{"formula": "Ni2Te3", "sg": "R-3", "xc": "LDA", "remark": "doubtful: it includes the strain energy of another functional's geometry", "E_f [eV/atom]": -0.25}
{"formula": "BaNiC2O6", "sg": "R-3m", "xc": "LAK", "remark": "not the ground state; doubtful: it includes the strain energy of another functional's geometry", "E_f [eV/atom]": -2.02}
{"formula": "TiRuNi2Si5", "sg": "P3m1", "xc": "r²SCAN-L", "remark": "doubtful: it includes the strain energy of another functional's geometry", "E_f [eV/atom]": -0.35}
{"formula": "C7H6P2", "sg": "P21", "xc": "LDA", "remark": "doubtful: it includes the strain energy of another functional's geometry", "E_f [eV/atom]": 0.09}